Simulation summary

Br2 Cd1 Xe2 (P-3m1, #164) by r2SCAN+rVV10 -> density 4.64 g/cm³, ΔE vs. competing phases 12 meV atom⁻¹, crystal binding energy relative to isolated atoms 1.54 eV/atom
Rb2MnF4 (dirubidium manganese tetrafluoride) (I-42m, #121) by r2SCAN+U -> density 2.65 g/cm³, ΔE vs. competing phases 181 meV atom⁻¹; vs experiment: Rb2MnF4 (K2NiF4 type, I4/mmm): density 3.987 g/cm³ (X-ray density)
KTcO2F (P4/mmm) by r2SCAN+rVV10 -> density 4.91 g/cm³, crystal binding energy relative to isolated atoms 4.88 eV/atom, D(EF) 0.208 per eV per atom
Ca3 Li1 N1 (Pm-3m, #221) by r2SCAN+rVV10 -> density 1.91 g/cm³, crystal binding energy relative to isolated atoms 3.10 eV/atom, D(EF) 0.694 per eV per atom
Lu2Te3 (lutetium sesquitelluride) (Fddd, #70) by r2SCAN+rVV10 -> density 7.49 g/cm³, crystal binding energy relative to isolated atoms 4.89 eV/atom; vs experiment: density 7.8 g/cm³
Hf3 N1 Pt1 (Pm-3m, #221) by GGA-PBE -> density 14.71 g/cm³, ΔE vs. competing phases 109 meV atom⁻¹, crystal binding energy relative to isolated atoms 7.11 eV/atom, D(EF) 0.29 per eV per atom
F6 Pd1 Rh1 (R-3, #148) by r²SCAN -> density 5.49 g/cm³, ΔE vs. competing phases 14 meV atom⁻¹, crystal binding energy relative to isolated atoms 3.48 eV/atom
Al1 F6 In1 (R-3, #148) by GGA-PBE -> density 3.87 g/cm³, crystal binding energy relative to isolated atoms 4.59 eV/atom
B2 Cs1 Nb1 O6 (Pmn21, #31) by r²SCAN -> density 3.86 g/cm³, ΔE vs. competing phases -18 meV atom⁻¹, crystal binding energy relative to isolated atoms 6.37 eV/atom
Ga3 Gd2 Ge1 (P-6m2, #187) by r²SCAN -> density 7.85 g/cm³, crystal binding energy relative to isolated atoms 4.14 eV/atom, D(EF) 0.31 per eV per atom
As1 Co2 O5 (C2/c, #15) by r2SCAN+U -> density 4.87 g/cm³, ΔE vs. competing phases 56 meV atom⁻¹
BaO2H2(O2) (C2/c) by r²SCAN -> density 4.36 g/cm³, ΔE vs. competing phases 214 meV atom⁻¹, crystal binding energy relative to isolated atoms 3.76 eV/atom; vs experiment: BaO2H2(O2) (phase not stated): density 4.04 g/cm³ (monoclinic)